Calculated properties

According to LAK with a full core hole on r2SCAN geometries, an O atom (neighbours Ga at 1.82 Å (which has 5 O), Ga at 1.89 Å (5 O), Ga at 1.92 Å (5 O)) in amorphous In-Ga oxide (In:Ga = 1:5) (defect-free, quenched sample 7, 1 eV broadening, energy scale calibrated to ZnO's measured peak) (remark: not checked against measurements; a learned potential made the glass) has an O K-edge absorption cross section at the 1st of 3 peaks of 0.82 Mb, a cross section at the 2nd of 3 maxima in the O K-edge NEXAFS of 0.84 Mb and an O K-edge XAS peak height (absolute cross section, 3rd of 3 peaks) of 0.81 Mb.

At the LAK on r2SCAN geometries level, an O atom (bonded to 4 In at 2.19 to 2.25 Å) in amorphous ternary oxide containing indium and zinc in a mole ratio of 5 to 1 (undefected host, quenched structure no. 7) (remark: such values missed their lab check; a learned potential made the glass) shows an oxygen-17 quadrupolar coupling C_Q of 1.73 MHz.

At the r²SCAN level, Mn replacing Al at the Σ = 3 (112)[1-10] symmetrical tilt grain boundary in Cu3Au-type Al3Sc (solute coverage 0.61 atoms/nm²) (remark: not checked against measurements; the functionals disagree on the sign) shows a segregation energy from the same sort of site in bulk Al3Sc (negative if bound) at the most stable site of -0.14 eV.

At the r2SCAN on HSE06 geometries level, F on O's site next to Zr on Al's site in alpha-Al2O3 [R-3c] (charge -1, spin 1/2, about C1 symmetry, nucleus: O with 3 Al at 1.81 to 1.98 Å and 1 Zr at 2.15 Å, 2.15 Å from the atom with the most spin) (remark: in a test radical the isotropic part was over 25% off the all-electron value) shows a ¹⁷O isotropic hyperfine coupling constant of -14.0 MHz and a ¹⁷O dipolar hyperfine coupling T (A∥ = a_iso + 2T) of -5.81 MHz.

According to GGA-PBEsol, the band of the torsion of OH bonded to Ga (one mode per cell) at the reacting site before the step O-H* + SiH3(NiPr2) → O-SiH3* + HNiPr2 on amorphous InGaZnO4 with 6.9 OH per nm² (1.2 nm² cell) (remark: such values missed their lab check in r2SCAN+rVV10; one small patch, and a learned potential made the glass) has a band position (harmonic approximation) of 580 1/cm.

According to TASK, V_O near the a-ZrO2/a-SiO2 interface (layer: amorphous ZrO2, distance from interface 2: 2.0 Å, bonded atoms: 3 Zr) (remark: one site in one model; a metastable level in HSE06; the glass itself may hold the carrier; not converged with the cell's size; a lower structure may be missing; the same calculation in HSE06 missed its lab check) has a (+2/+1) charge transition level above the VBM of amorphous ZrO2 of 4.56 eV.

According to r²SCAN, Ar hopping between interstitial positions in cubic BAs (path: the lowest for long-range travel, charge 0) (remark: not checked against measurements) has a diffusion barrier of 1.82 eV, a pressure derivative of the migration barrier, dE_m/dP of 4.9 Å3, a strain derivative of the migration barrier for biaxial strain in the (001) plane (tensile positive), minimum over orientations of -88 meV/%, a rate of change of the diffusion barrier with equibiaxial tensile strain in the (001) plane, highest value over orientations of -22 meV/%, a smallest signed change in migration barrier per unit tensile strain over all orientations, uniaxial stress along [110] of -128 meV/% and a maximum strain derivative of the migration barrier over orientations, uniaxial stress along [110] (tensile strain positive) of 47 meV/%.

At the rev-vdW-DF2 level, substitutional Nb on the Si site 0.6 Å below the Ni-terminated δ-Ni2Si(100) surface (unit cell with b < a < c) shows a vertical position of Nb above the clean surface's outermost atoms of -1.04 Å, an off-site relaxation distance of niobium of 0.45 Å, a closest niobium–nickel contact distance of 2.41 Å, a Bader charge on Nb of 1.07 e and a maximal displacement magnitude among host atoms of 0.19 Å.

At the r²SCAN level, a pair of substitutional Cu and S atoms on the Ru sublattice of Ru [P6_3/mmc, #194] (96-atom host supercell) (remark: this method missed its lab check on indium's pairs in Cu and Ag) shows a binding energy Eb in the most energetically favorable arrangement identified (positive values indicate attraction) of 0.393 eV.

At the LAK on r2SCAN geometries level, an O atom (bonded to 1 In and 2 Ga at 1.82 to 2.22 Å) in amorphous indium gallium zinc oxide with an atomic ratio of In:Ga:Zn = 1:4:1 (undefected host, quenched structure no. 4) (remark: such values missed their lab check; a learned potential made the glass) shows an oxygen-17 quadrupolar coupling C_Q of 3.97 MHz.

At the RPBE//rev-vdW-DF2 level, NiCp(NO) adsorbed on Si-terminated NiSi2(111) precovered with 5.2 I per nm² (1.15 nm² of surface per periodic cell) (remark: the same calculation in rev-vdW-DF2 missed its lab check on clean surfaces; an adsorbed state may be short-lived) shows a binding energy to the surface (negative if bound) of 1.36 eV.

According to r²SCAN, the complex formed by Li at the Al position and Si at the Al position in Al1 N1 (charge 0, C1 symmetry, atom: the defect's Li, with 4 N as neighbours) has an on-site force constant along the stiffest axis (all other atoms fixed) of 6.98 eV/Å², an on-site force constant along the intermediate principal axis (all other atoms fixed) of 6.24 eV/Å² and a lowest eigenvalue of the single-atom Hessian (all other atoms frozen) of 3.13 eV/Å².

At the optB88-vdW//rev-vdW-DF2 level, SiHI3 adsorbed on Co/Si-terminated CoSi2(110) (remark: the same calculation in rev-vdW-DF2 missed its lab check on binding energies; some starts fell apart, so it may be short-lived) shows a Gibbs free energy change on adsorption (harmonic) at 200 °C and 10 Pa of 0.21 eV, a Gibbs free energy change on adsorption (harmonic) at 300 °C and 10 Pa of 0.48 eV and a Gibbs free energy change on adsorption (harmonic) at 400 °C and 10 Pa of 0.75 eV.

According to DFT-LDA, perovskite BaZrO3 with 2 In substituting for Zr and 1 O vacancy per 8 formula units (most favourable arrangement found, vanishing stress tensor, Pmm2, pseudocubic setting a ≤ b ≤ c, single domain at 0 K, mechanically clamped) (remark: the same calculation in r2SCAN+rVV10 missed its lab check; the cell is polar, so this may be a frozen ferroelectric's response) has a mean zero-frequency dielectric permittivity ε(0) of 36.1, a static dielectric constant along a of 33.6, a b-axis static k value of 41.3 and a static relative permittivity along the c axis of 33.4.

According to r²SCAN, diffusion of the pair of substitutional Si and a vacancy on Ni sites along the Σ9 (221)[1-10] symmetric tilt grain boundary in CsCl-type NiAl (remark: not checked against measurements; a path might leave an antisite behind; a lower path may exist) has a migration energy barrier in the [1-10] direction of 2.39 eV and a migration energy barrier in the [11-4] direction of 2.84 eV.

According to r2SCAN ΔSCF, a Ga atom (neighbours O at 1.83, 1.86 and 1.89 Å; H at 1.63 Å; nearest metal Zn at 3.22 Å; 1.63 Å from the defect) at an O vacancy holding one H (charge -1; as H on metal; the missing O was bonded to 1 In, 1 Ga and 1 Zn; nearest metals Zn at 1.9 Å, Ga at 1.9 Å, In at 2.2 Å, Ga at 3.2 Å and In at 3.7 Å) in amorphous indium gallium zinc oxide with an atomic ratio of In:Ga:Zn = 3:2:1 (remark: not checked against measurements; a learned potential made the glass; metals trap two of the electrons, and in HSE06 such forms are almost never as stable as charge +1; without the cell's charged background, about 0.2 eV higher per unit of positive charge) has a Ga 2p core-level binding energy shift relative to the Ga average in the defect-free film of 0.23 eV.

According to LAK ΔSCF on r2SCAN geometries, the nearest metal to an H on metal at an O vacancy holding two H (charge +2) in amorphous ternary oxide containing gallium and zinc in a mole ratio of 1 to 5 (remark: not checked against measurements; a learned potential made the glass; without the cell's charged background, about 0.2 eV higher per unit of positive charge; some sites include a lasting rearrangement of the glass) has a mean shift in Ga 2p core-electron binding energy (ΔCEBE) across 4 sites where the atom is gallium, measured from that element's average in the defect-free film of 0.30 eV, a lowest Ga 2p binding energy shift among 4 Ga sites with respect to the Ga average in the defect-free film of 0.14 eV and a Ga 2p chemical shift with respect to the average Ga 2p binding energy in the defect-free film, highest of 4 sites where that atom is gallium of 0.44 eV.

At the rev-vdW-DF2//r2SCAN+rVV10 level, the ligand transfer F* + In(CH3)3 → CH3* + InF(CH3)2, which hands CH3 to a top Mg atom (originally bonded to 5 F) on MgF2 (110) surface (simulation cell with a 1.58 nm² cross-section parallel to the surface) (remark: not checked against measurements) shows an adsorption energy before reaction (negative if bound) of -0.87 eV.

At the HSE06 ΔSCF on r2SCAN+rVV10 geometries level, a surface Zr atom (bonded to 6 O, and to Br of the adsorbate; 1.5 Å below the adsorbate-free surface's top heavy atom; one of 2 alike) beside the adsorbed product of the step O-H* + ZrBr4 → O-ZrBr3* + HBr on ZrO2(-111) (monoclinic, hydroxylated, bridging OH at 4.5 nm⁻²) (at a coverage of 0.75/nm²) (remark: its lab check passed, but had no case like this; its calibration, in a metal, may not carry over; the product may have lower forms; less sure for a transition metal in a compound) shows a Zr 3d5/2 binding energy (referenced to the vacuum level of the adsorbate-free surface, calibrated to one measured line) of 185.93 eV.

According to ωB97M-V/C-PCM//B3LYP-D4, the aqueous cleavage of the Si-O bond of Si(OH)2-O in the ring Si(OH)2O(Si(OH)2O)2 (a cluster model of strained SiO2) by water (helped by H3PO4) (associative pathway, 3 additional explicit waters, etchant concentration 1 mol/L) (remark: this method missed its lab check) has a G(reactant complex) − G(separated reactants) at 25 °C of 4.5 kJ/mol and a Gibbs free energy change from the separated reactants to the product complex at 25 °C of 22.0 kJ/mol.

According to r²SCAN, an In atom (neighbours O at 2.10, 2.11, 2.15 and 2.19 Å; H at 1.90 Å; nearest metal Zn at 3.22 Å; 1.9 Å from the defect) at an O vacancy holding two H (charge +2; as one H on metal and a hydroxyl; the missing O was bonded to 3 In and 1 Zn; nearest metals In at 2.2 Å, In at 2.4 Å, Zn at 2.5 Å, In at 3.1 Å and In at 3.2 Å) in amorphous indium gallium zinc oxide with an atomic ratio of In:Ga:Zn = 1:3:6 (remark: such values missed their lab check, which had only other elements; a learned potential made the glass; the sign means little, as η is near 1) has an indium-115 quadrupolar coupling C_Q of -160 MHz and an electric field gradient asymmetry parameter of 0.91.

According to optB86b-vdW, a PtSSe/PtS2 van der Waals bilayer midway between AbC AcB and AbC BaC stacking, upper PtSSe layer with S facing PtS2, Se facing vacuum and Pt in between (stacking written from the bottom layer up, anion sites capitalized, lattice mismatch fully accommodated by strain) (remark: not checked against measurements; sensitive to the choice of valence shells) has a total energy relative to the AbC AcB stacking of 27.85 meV per unit cell and a d_int (distance between the layers' facing atomic planes) of 2.898 Å.

According to r2SCAN ΔSCF on r2SCAN+rVV10 geometries, a surface O atom (bonded to H and Ga, and to Zr of the adsorbate; 0.2 Å below the adsorbate-free surface's top heavy atom; one of 2 alike) beside the adsorbed product of the step O-H* + ZrCl4 → O-ZrCl3* + HCl on hydroxylated β-Ga2O3(010) surface with 5.8 terminal and 5.8 bridging OH groups per nm² (at a coverage of 0.73/nm²) (remark: its lab check passed, but had no case like this; the product may have lower forms) has an O 1s binding energy (referenced to the vacuum level of the adsorbate-free surface, calibrated to one measured line) of 537.23 eV, an O 1s binding energy shift relative to the substrate peak of 1.49 eV, an O 1s initial-state shift vs. the substrate line of 0.70 eV and a final-state term of ΔEB(O 1s) relative to the substrate peak of 0.79 eV.

At the HSE level, C on Si's site next to interstitial N in diamond cubic Si [Fd-3m] (net spin 1 μB at charge 0 and 0 μB at charge -1) (remark: such values missed their lab check) shows a free-to-bound emission linewidth at 0 K (hole capture in charge state -1) of 0.17 eV.